{"formula": "Hf2CuAs3", "sg": "P-4m2", "xc": "r²SCAN", "imaginary part of the interband dielectric function at 3 eV": 9.9, "imaginary part of the interband dielectric function at 5 eV": 13}
{"formula": "La₃OS₃", "sg": "Pnma", "xc": "r²SCAN", "La 5d electron count per atom (filled states)": 1.5, "occupied La 5d band centre relative to the VBM [eV]": -4.06, "La 4f electron count per atom (filled states)": 0.2, "occupied La 4f band centre relative to the VBM [eV]": -3.52, "O 2p electron count per atom (filled states)": 4.7, "occupied O 2p band centre relative to the VBM [eV]": -4.71}
{"formula": "intermetallic LaYRh₂", "sg": "Amm2", "xc": "r²SCAN", "imaginary part of the interband dielectric function at 0.5 eV": 50, "imaginary part of the interband dielectric function at 0.75 eV": 44, "imaginary part of the interband dielectric function at 1 eV": 44, "imaginary part of the interband dielectric function at 1.25 eV": 36, "imaginary part of the interband dielectric function at 1.5 eV": 32, "imaginary part of the interband dielectric function at 2 eV": 27}
{"formula": "Na₈PbSi₆O₁₈", "sg": "R3̄m", "xc": "r²SCAN", "V_zz(Pb) [×10²¹ V/m²]": -6.87, "asymmetry parameter of the electric field gradient at Pb": 0.00, "V_zz(Si) [×10²¹ V/m²]": -4.42, "asymmetry parameter of the electric field gradient at Si": 0.54}